evGW@r²SCAN run on orthorhombic I3 Rb1 (space group Pnma) finished: calculated maximum bandgap in the neighbourhood of the Fermi energy = 4.317 eV, calculated gap between the highest occupied and lowest unoccupied levels = 4.317 eV
GGA-PBEsol run on trigonal Cl6 Cr2 In1 (space group P-31m) finished: magnetization M = 0.78 μ_B/atom
GGA-PBEsol run on orthorhombic Co2 Si1 Y5 (space group Fmmm), Cu_{Co} (site 1 of 2), 1 of 8 replaced finished: near-Fermi-level density of states (DOS, window half-width ≈ 0.4 eV) = 1.015 states/eV per atom
HSE run on monoclinic Ba1 Ge1 Se4 Sr1 (space group P2_1/m), In_{Ge}, 1 of 4 replaced finished: calculated maximum bandgap in the neighbourhood of the Fermi energy = 2.038 eV, calculated gap between the highest occupied and lowest unoccupied levels = 0.000 eV
r²SCAN run on Zr3PtNi2Zn3 (space group P31m), neutral Zr vacancy, 27-atom cell finished: mean radial shift ⟨Δr⟩ of the defect's first neighbours (negative if inward) = -0.155 angstrom, maximum displacement of a host atom from its unrelaxed position = 2.264 angstrom
HSE run on rhombohedral C2 N2 Ta1 Zr3 (space group R-3m), neutral V_{C}, 32-atom supercell finished: near-Fermi-level density of states (DOS, window half-width ≈ 0.4 eV) = 0.251 states/eV per atom
r²SCAN run on 1T-CoSe2, 2D slab, 3-layer finished: vacuum work function = 5.75 eV
PET-OMAD-S (machine-learned potential) run on tetragonal As4 Ca2 Cu3 Ni1 (space group P-4m2), neutral V_{Cu} (5-fold site), 30-atom supercell, elemental reference states finished: defect formation energy = 0.22 eV
optB88-vdW run on trigonal Ge7 Ta10 (space group P-31m), (11-20)-oriented surface, 7.7 Å thick layer (remark: doubtful: it includes the strain energy of another functional's geometry) finished: surface energy γ = 1.97 J/m2
GGA-PBEsol run on triclinic Ag2 F8 Pd1 Sn1 (space group P-1), (1 1 0)-oriented surface, 7.5 Å thick layer finished: ionization potential = 6.66 eV
HSE run on Si1 Ta1 Zr1, thin (001)-oriented layer, approximately 7 Å thick, indexed in the unit cell of the ordered structure finished: calculated electronic band gap = 0.00 eV
HSE12s run on cubic In1 Sc1 Y1 Zn1 (space group F-43m), (1 1 0)-oriented surface, 5.0 Å thick layer finished: near-Fermi-level density of states (DOS, window half-width ≈ 0.2 eV) = 1.063 states/eV per atom
optB88-vdW run on tetragonal Hf1 Ni4 Si2 (space group P4_2/mnm), neutral Hf_{Ni}, 28-atom supercell, elemental reference states (remark: doubtful: it includes the strain energy of another functional's geometry) finished: defect formation energy = 1.25 eV
GGA-PBEsol run on cubic Br6 Cs2 Mn1 (space group Fm-3m) finished: bulk modulus B = 11 GPa
LDA run on tetragonal Bi2 La7 N2 Sb1 (space group I4/mmm), neutral V_{La} (site 3 of 3), 24-atom supercell finished: near-Fermi-level density of states (DOS, window half-width ≈ 0.4 eV) = 0.663 states/eV per atom
optPBE-vdW run on tetragonal Cu2 Se4 Sn1 Zn1 (space group I-42m), Si_{Sn}, 1 of 4 replaced finished: substitution energy E_sub = 0.13 eV